DFT results

[mBEEF] Ta₄Nb₃ [R3̄m]: heat of formation = 0.00 eV atom⁻¹
[evGW0@r2SCAN] CdCN2 [R-3m]: calculated bandgap energy = 4.07 eV
[r2SCAN+D4] InGaMgO₄ [Imma]: harmonic mean of the directional hole effective masses = 1.374 m_0
[PBEsol] FrCu₃S₂ [P3̄m1]: heat of formation = -0.48 eV atom⁻¹
[PBEsol+SOC] Y₄MnFeZn₂C₂ [I4/mmm]: magnetic moment per atom = 0.04 Bohr magnetons per atom
[SCAN+rVV10] Al4InP3Se3 [Pmm2]: volume = 23.3 Å³/atom
[optB88-vdW] PdCuAl₂ [P4/mmm]: mean density of states in a window of roughly ±0.2 eV centred on E_F = 0.200 states/eV per atom, average v_F = 11.53 10⁵ m/s
[PBEsol] In₄PAsN₂ [P4̄2m]: bulk modulus = 87 GPa
[PBEsol] CuSb [Fm-3m]: volume = 19.0 Å³/atom
[PET-OMat-S (machine-learned potential)] Rh₃In [Pm3̄m]: volume = 15.5 Å³/atom
[DSH] K₂PbSe₂O₈ [R3̄m]: calculated bandgap energy = 7.17 eV
[HSE06] OsGa [Pm3̄m]: mean density of states in a window of roughly ±0.2 eV centred on E_F = 0.618 states/eV per atom, average v_F = 7.216 10⁵ m/s